Al2Ga2O8Si (C2/m, #12), Ga-site Ge, substitution level 1/4; r²SCAN (remark: doubtful: it includes the strain energy of another functional's geometry); substitution energy: 3.4 eV
CsI (caesium iodide) (Fm-3m, #225), (001) facet, thickness t = 15.3 Å; HSE06; ionization potential: 6.2 eV [experiment: CsI (Pm-3m): ionisation energy 6.4 eV (photoemission threshold)]
KNaO6Sb2 (R3, #146); HSE06@PBE; calculated band gap: 4.5 eV
Ga4InP4Sb (Cm, #8), neutral In antisite on the Ga site (site 2 of 4), 30-atom supercell, referenced to the pure elements; PBE (remark: doubtful); defect formation energy: 0.3 eV
AlAs3Ga2 (Imm2, #44), (010) facet, thickness t = 6.1 Å; optB88-vdW (remark: doubtful: it includes the strain energy of another functional's geometry); surface energy: 0.8 J/m²
Ge (germanium); r²SCAN; calculated band gap: 0.4 eV
MoNbW (Fmm2, #42), (100) facet, thickness t = 7.9 Å; MACE-MPA-0 (machine-learned potential); surface energy: 3.2 J/m²
Ti2CN (R-3m), neutral C vacancy, 32-atom cell; LDA; mean outward shift of the defect site's first shell of neighbours: 0.069 Å; largest shift of a host atom: 0.080 Å
WN (P63mc), (10-10) surface, 5.0 Å film; r²SCAN (remark: doubtful: it includes the strain energy of another functional's geometry); surface energy: 1.1 J/m²
PtS2Se2Sn (Pm, #6), two-dimensional crystal, 1 layer thick; HSE06@PBE; calculated smallest direct gap: 2.008 eV
La2NiSi3 (P-6m2, #187), (11-20) facet, thickness t = 6.0 Å; LDA; density of states within about 0.2 eV of the Fermi level: 0.944 states/eV per atom
WMo3Pt2Ag2 (Pm); r²SCAN (remark: doubtful: it includes the strain energy of another functional's geometry); energy of formation: 0.2 eV per atom
TaWMo2P4 (Pmm2); LDA (remark: doubtful: it includes the strain energy of another functional's geometry); energy of formation: -0.8 eV per atom
ordered NiSi0.5Ge0.5 (Pmc21, #26), (010) facet, thickness t = 5.7 Å; PBE; work function: 4.4 eV
S2Se2SnZr (Pm, #6); MACE-MPA-0+D3(BJ) (machine-learned potential); volume: 24 Å³ per atom
sinoite (disilicon dinitride oxide), Si-site Ga, substitution level 1/12; MACE-MPA-0 (machine-learned potential); substitution energy: 2.6 eV
C2SiV (P3m1, #156), (11-20) facet, thickness t = 6.2 Å; PBEsol; surface energy: 2.4 J/m²
WSeTe (P-3m1), sheet, 4 layers; PBE+rVV10L; ionization potential: 3.6 eV
2H-MoSe2 (P63/mmc), neutral Mo-on-Se antisite, 24-atom cell; rev-vdW-DF2; net spin moment of the cell: 2.002 μB; largest spin moment on one atom: 1.502 μB
Br2CsK2N2O16Rb (C222, #21); vdW-DF (remark: doubtful: the cell and its end members may not have kept one structure); energy of mixing from CsKNO8Br and KRbNO8Br in the I-4m2 structure: 0.570 meV/atom
Ta2O5 (tantalum(V) oxide) (Cmmm, #65), (010) facet, thickness t = 19.5 Å; PBE; ionization potential: 5.6 eV
GePd3Si3Ti (Pm, #6); PBE; density of states within about 0.4 eV of the Fermi level: 0.482 states/eV per atom
GaAlN2 (P3m1), neutral Al vacancy (site 2 of 3), 48-atom cell; PBE (remark: doubtful: the moment doesn't fit the electron count, so bands are partly filled on this k-mesh); net spin moment of the cell: 2.095 μB; largest spin moment on one atom: 0.420 μB
Sr2PbO4-type dicadmium stannate, Cd-site In, substitution level 1/8; PBEsol; lattice constant a: 5.583 Å; lattice constant b: 9.997 Å; lattice constant c: 3.218 Å; mean distance from the doped site to its 6 nearest neighbours: 2.255 Å; change in volume per atom: 0.704 %
Janus SSeSn (P3m1, #156), two-dimensional crystal, 1 layer thick; PBE+D3 (remark: doubtful); electron affinity: 5.1 eV
BaO6PbS2 (P21/m, #11); optB88-vdW (remark: doubtful: it includes the strain energy of another functional's geometry); energy of mixing from PbSO3 and BaSO3 in the Pnma structure: 4.960 meV/atom
PbSeTeZn (R3m, #160), neutral Te antisite on the Pb site, 28-atom supercell, referenced to the pure elements; LDA (remark: doubtful: it includes the strain energy of another functional's geometry); defect formation energy: 1.3 eV
ordered Ta0.5Nb0.5C (P-3m1, #164), neutral N interstitial, 32-atom supercell, referenced to the pure elements; PBEsol; defect formation energy: 2.3 eV
CoGeNiSi (Pmc21, #26), (010) facet, thickness t = 11.6 Å; PBEsol; mean distance to the nearest neighbour: 2.257 Å; distance between the film's outermost nuclei: 10.41 Å; shortest distance between two atoms: 2.192 Å
SrCo2As2 (I4/mmm), (101) surface, 11.3 Å film; PBE; net moment: 0.0 μB per atom
Ga4Te2SeS (P3m1), Cl substituting for S, 1 in 4; PBE+D3(BJ); substitution energy: 0.6 eV
Cs5Rb6NaO12 (Pmm2); WC; calculated band gap: 1.4 eV